Simulation summary

In$_{6}$PAs$_{5}$ (space group Cm, No. 8) by r2SCAN meta-GGA (remark: doubtful: the gap is so narrow that the bands may be inverted) → hole eff. mass (directional harmonic avg.) 0.046 m_e
W2Mo3S5Se5 (space group Cm) by optB88-vdW → hole eff. mass (directional harmonic avg.) 0.835 m_e
Ga$_{2}$AlSe$_{3}$ (space group P-1, No. 2) by rVV10 (remark: doubtful: it relaxed to a cell whose proportions differ from the given one's by over 8%) → hole eff. mass (directional harmonic avg.) 0.193 m_e, G$_{VRH}$ 16.78 GPa, Young's modulus (Voigt–Reuss–Hill average) 42.62 GPa, maximum zone-centre vibrational frequency of the computational cell 365.8 1/cm, excess enthalpy over a mechanical mixture of R-3m GaSe and R-3m AlSe -13.52 meV atom⁻¹, Poisson's ratio (Voigt–Reuss–Hill average) 0.270
MgZn3Ge2Si2O12 (space group P1) by vdW-DF-C09 (remark: doubtful) → hole eff. mass (directional harmonic avg.) 2.857 m_e
GaAlSeS (space group P3m1), sheet, 4 layers by rVV10 → hole eff. mass (directional harmonic avg.) 2.984 m_e
Ga$_{4}$InAs$_{5}$ (space group Cm, No. 8) by DFT (PBEsol) (remark: doubtful: the gap is so narrow that the bands may be inverted) → hole eff. mass (directional harmonic avg.) 0.046 m_e
Bi$_{8}$S$_{9}$O$_{3}$ (space group P1, No. 1) by r2SCAN meta-GGA → hole eff. mass (directional harmonic avg.) 0.846 m_e
Y2InGaAl3N7 (space group Cm) by DFT (PBEsol) (remark: doubtful) → hole eff. mass (directional harmonic avg.) 2.064 m_e
K4Li3AgTi2S8 (space group P1) by DFT (PBEsol) (remark: doubtful: the gap is so narrow that the bands may be inverted) → hole eff. mass (directional harmonic avg.) 1.610 m_e
CaYPS (space group R3m) by TASK → hole eff. mass (directional harmonic avg.) 0.540 m_e
Pb3S2Te (space group C2/c) by DFT-LDA (remark: doubtful) → hole eff. mass (directional harmonic avg.) 0.126 m_e
Hf3TiS3Se5 (space group Pm), sheet, 2 layers by rVV10 (remark: doubtful: the gap is so narrow that the bands may be inverted) → hole eff. mass (directional harmonic avg.) 0.168 m_e